Calculations on a neutral Ge vacancy (site 3 of 5) in ordered Ge0.8Si0.2 [Imm2, #44] (supercell of 30 atoms) with DFT (r2SCAN) yield a computed gap between filled and empty levels of 0.000 eV. Calculations on a C-for-P substitution (next to 3 Ba and 6 Li) in Ba1 Li1 P1 [P31m, #157] (1 of 9 replaced) with DFT (PBEsol) yield a lattice constant a of 7.446 Å, a lattice constant c of 4.570 Å, a mean distance from the doped site to its 9 nearest neighbours of 3.037 Å and a change in volume per atom of -1.766 %.